DFT results

According to MACE-MPA-0 (machine-learned potential), Ti2Ag [I4/mmm, no. 139] (uniaxially strained by -2.25% along [001]) has an average volume per atom of 17.1 Å^3/atom.

According to DFT (LDA), WPt5 [P4/mmm] (at 16 GPa) has a mean density of states in a window of roughly ±0.2 eV centred on E_F of 1.129 states/eV per atom.

At the hybrid DFT (HSE06) level, SnZnHf2O6 [R3, no. 146] shows a calculated electronic band gap of 3.91 eV.

According to rev-vdW-DF2, SnGeO3 [R-3, no. 148] has a calculated electronic band gap of 2.24 eV.

According to SCAN+rVV10, MgHgS2 [C2/c, no. 15] has a formation energy per atom of -0.93 eV/atom.

According to MS-B86bl, YGa3N4 [Pmm2, no. 25] has an average volume per atom of 13.0 Å^3/atom.

At the DFT (r2SCAN) level, Ta2Mo3C2N3 [P3m1, no. 156] shows a lattice parameter a of 2.926 angstrom, a cell parameter along the c axis of 14.23 angstrom, a D_calc of 11.26 g cm⁻³ and a mean nearest-neighbor separation of 2.187 angstrom.

According to HSE06+D3(BJ), titanium disulfide (TiS2) [Pa-3, no. 205] (remark: doubtful: it includes the strain energy of another functional's geometry) has a total energy relative to the octahedrally coordinated 1T polytype of 326.3 meV per atom.